{"formula": "YCuIn5", "sg": "P4/mmm", "xc": "r2SCAN meta-GGA", "ΔHf [eV atom⁻¹]": -0.3}